Simulation summary

Crystal; Symmetry; System; Theory; Formation enthalpy [eV]
Ti4Co7Ge6; Im-3m; neutral Ti vacancy defect (VTi), 34-atom cell, from the pure elements; MACE-MPA-0 (machine-learned potential); 2.72